1. NTaZr [P4/nmm], (110) surface plane: PBEsol surface energy 2.15 J/m²